Simulation summary

SnTi<sub>3</sub>O<sub>8</sub> in C222 by AM05 (remark: doubtful: it includes the strain energy of another functional's geometry) -> energy of mixing ΔE<sub>mix</sub> (reference states: SnO<sub>2</sub> and TiO<sub>2</sub>, both in space group I41/amd) 20.30 meV/atom
anhydrite (CaSO<sub>4</sub>) in Cmcm, (100) surface plane, film thickness 3.5 Å by LDA -> E<sub>vac</sub> − E<sub>CBM</sub> 2.30 eV
TaTiSi<sub>4</sub> in C2/m by r²SCAN -> average bond length from Ti to its 10 closest atoms 2.667 Å
rock-salt AlAs(001) surface in Fm-3m, film thickness 10.5 Å by PBE+D3(BJ) (remark: doubtful: it includes the strain energy of another functional's geometry) -> surface energy per unit area 0.68 J/m²